Calculated properties

When AgAuS (space group P21/m) is calculated with r2SCAN+rVV10, the bulk over shear modulus is 3.47, the longitudinal sound speed is 2.62 km/s, the transverse sound speed is 1.19 km/s, the mean sound speed is 1.35 km/s, the Debye temperature is 143 K and the minimum lattice thermal conductivity is 0.36 W/(m K).
When Ba4TeS3 (space group Cmmm, orthorhombic) is calculated with r2SCAN+rVV10, the bulk over shear modulus is 1.75, the longitudinal sound speed is 4.02 km/s, the transverse sound speed is 2.29 km/s, the mean sound speed is 2.55 km/s, the Debye temperature is 231 K and the minimum lattice thermal conductivity is 0.45 W/(m K).
We ran r2SCAN+rVV10 on InSbTe3 (space group R3m, rhombohedral) and found that its bulk over shear modulus is 2.79, its longitudinal sound speed is 2.65 km/s, its transverse sound speed is 1.31 km/s, its mean sound speed is 1.47 km/s, its Debye temperature is 137 K and its minimum lattice thermal conductivity is 0.29 W/(m K).
We ran DFT (r2SCAN) on ScYSe3 (space group Cmcm, orthorhombic) and found that its bulk over shear modulus is 2.41, its longitudinal sound speed is 4.72 km/s, its transverse sound speed is 2.44 km/s, its mean sound speed is 2.73 km/s, its Debye temperature is 283 K and its minimum lattice thermal conductivity is 0.65 W/(m K).
When Ca4Sr3Ba4 (space group C2/m, monoclinic) is calculated with DFT (r2SCAN) (remark: metallic, and in good metals electrons carry most of the heat), the bulk over shear modulus is 1.56, the longitudinal sound speed is 2.77 km/s, the transverse sound speed is 1.63 km/s, the mean sound speed is 1.81 km/s, the Debye temperature is 143 K and the minimum lattice thermal conductivity is 0.24 W/(m K).
When Au3Ir2Ti3 (space group P-62m, hexagonal) is calculated with DFT (r2SCAN) (remark: metallic, and in good metals electrons carry most of the heat), the bulk over shear modulus is 2.55, the longitudinal sound speed is 4.46 km/s, the transverse sound speed is 2.26 km/s, the mean sound speed is 2.54 km/s, the Debye temperature is 298 K and the minimum lattice thermal conductivity is 0.78 W/(m K).
When MoP2O8 (space group P2_12_12, orthorhombic) is calculated with r2SCAN+rVV10, the bulk over shear modulus is 1.81, the longitudinal sound speed is 5.12 km/s, the transverse sound speed is 2.89 km/s, the mean sound speed is 3.21 km/s, the Debye temperature is 414 K and the minimum lattice thermal conductivity is 1.1 W/(m K).
We ran DFT (r2SCAN) on GaAu3Ba (space group I4mm, tetragonal) (remark: metallic, and in good metals electrons carry most of the heat) and found that its bulk over shear modulus is 5.00, its longitudinal sound speed is 2.81 km/s, its transverse sound speed is 1.12 km/s, its mean sound speed is 1.27 km/s, its Debye temperature is 131 K and its minimum lattice thermal conductivity is 0.34 W/(m K).
When SnPtO4 (space group I4_1md, tetragonal) is calculated with DFT (r2SCAN), the bulk over shear modulus is 2.64, the longitudinal sound speed is 6.14 km/s, the transverse sound speed is 3.08 km/s, the mean sound speed is 3.45 km/s, the Debye temperature is 455 K and the minimum lattice thermal conductivity is 1.3 W/(m K).
We ran DFT (r2SCAN) on RhRu2 (space group Cmcm, orthorhombic) (remark: metallic, and in good metals electrons carry most of the heat) and found that its bulk over shear modulus is 1.92, its longitudinal sound speed is 6.59 km/s, its transverse sound speed is 3.66 km/s, its mean sound speed is 4.07 km/s, its Debye temperature is 508 K and its minimum lattice thermal conductivity is 1.4 W/(m K).
When Sc9C2Bi3 (space group P-3m1) is calculated with DFT (r2SCAN) (remark: metallic, and in good metals electrons carry most of the heat), the bulk over shear modulus is 1.84, the longitudinal sound speed is 4.85 km/s, the transverse sound speed is 2.72 km/s, the mean sound speed is 3.03 km/s, the Debye temperature is 330 K and the minimum lattice thermal conductivity is 0.77 W/(m K).
When C4H6Ag2F6O7S2 (space group P-1) is calculated with r2SCAN+rVV10, the bulk over shear modulus is 2.71, the longitudinal sound speed is 2.95 km/s, the transverse sound speed is 1.47 km/s, the mean sound speed is 1.65 km/s, the Debye temperature is 220 K and the minimum lattice thermal conductivity is 0.66 W/(m K).